| Crystal | Theory | d_min (film–substrate) [Å] | Interfacial dipole shift [eV] |
|---|---|---|---|
| BaHfN2 (001)/InP (100) interface | r²SCAN+rVV10 | 1.72 | -4.81 |
| Ta5Si3 (211)/Ba2OTe (001) interface | r²SCAN+rVV10 | 2.84 | 1.84 |
| YB2 (10-10)/Bi2Te2Se (0001) interface | r²SCAN+rVV10 | 2.21 | 0.265 |
| Cu (100)/Cu3VSe4 (100) interface | r²SCAN+rVV10 | 2.47 | -0.154 |
| TiTe2 (0001)/PbSe (111) interface | r²SCAN+rVV10 | 3.29 | 0.667 |
| tetragonal MoO2 (100)/MgGeP2 (100) interface | r²SCAN+rVV10 | 1.65 | 1.58 |
| Pm-3m NiAl(110) on R3m BaTiO3(11-20) | r²SCAN+rVV10 | 1.81 | 1.31 |
| TiSe2 (0001)/MoSe2 (0001) interface | r²SCAN+rVV10 | 3.47 | 0.241 |